the reaction Ta(NH)F5* → TaF5* + NH* on N-terminated ε-TaN(10-11) / RPBE//rev-vdW-DF2 (remark: the barrier may be far too high, as the path may not begin at the reactant's lowest pose) / activation energy (Ea) relative to the adsorbed reactant state: 0.67 eV